First-principles data

DFT (PBEsol) run on AgAl3NiPtZr3 (space group P-6) finished: bulk modulus = 144 GPa
SevenNet-l3i5 (machine-learned potential) run on AlCdPt2 (space group P4/mmm) finished: bulk modulus = 173 GPa
MACE-MPA-0 (machine-learned potential) run on BeCdGe2As4 (space group I-4) finished: bulk modulus = 63 GPa
PET-OMat-S (machine-learned potential) run on AlCo5Si4 (space group P4/mmm) finished: bulk modulus = 190 GPa
HSE06 hybrid DFT run on CSiTiV (space group P-3m1) finished: bulk modulus = 207 GPa
DFT (PBEsol) run on Ga4LaRhSi2 (space group P4/mmm), in the LaRhAl4Si2 lattice finished: bulk modulus = 103 GPa
r2SCAN meta-GGA run on AuC2GeMo4 (space group P-6m2) finished: bulk modulus = 226 GPa
PET-OMat-S (machine-learned potential) run on Mg2Cd5O7 (space group Imm2) finished: bulk modulus = 96 GPa
PET-OMat-S (machine-learned potential) run on Mn2Co4AlGe (space group P4/mmm) finished: bulk modulus = 218 GPa
HSE06 hybrid DFT run on Ti4Si2SnPb (space group P2/m) finished: bulk modulus = 103 GPa
PET-OMat-S (machine-learned potential) run on H4MgNa2 (space group I4/mmm) finished: bulk modulus = 31 GPa
r2SCAN meta-GGA run on TiV2W (space group Immm) finished: bulk modulus = 189 GPa
SevenNet-l3i5+D3(BJ) (machine-learned potential) run on GeMg2Te4 (space group I-42m) (remark: doubtful: it relaxed to a cell whose proportions differ from the given one's by over 8%) finished: bulk modulus = 25 GPa
r2SCAN meta-GGA run on BaMoPO6 (space group P312) finished: bulk modulus = 118 GPa
PET-OMat-S (machine-learned potential) run on CoCu5Ni6 (space group Immm) finished: bulk modulus = 179 GPa
MACE-MPA-0 (machine-learned potential) run on Al4Cu2MoNb (space group C2) finished: bulk modulus = 147 GPa
EAM (force field) run on Co3CuTaTi (space group R3m) finished: bulk modulus = 172 GPa
DFT (PBEsol) run on AuCa2ClO2 (space group R-3m) finished: bulk modulus = 65 GPa
SOGGA run on Cs2MgPb (space group Cmcm) finished: bulk modulus = 11 GPa
PET-OMAD-S (machine-learned potential) run on AlPd (space group P213) finished: bulk modulus = 151 GPa
DFT (PBEsol) run on Au6CdPb (space group Pmm2) finished: bulk modulus = 115 GPa
rev-vdW-DF2 run on HfS2SnTe2 (space group Imma) finished: bulk modulus = 33 GPa
PET-OMat-S (machine-learned potential) run on NbFe4Co (space group F-43m) finished: bulk modulus = 178 GPa
r2SCAN meta-GGA run on platinum (space group Fm-3m) finished: bulk modulus = 274 GPa [experiment: bulk modulus 275.3 GPa]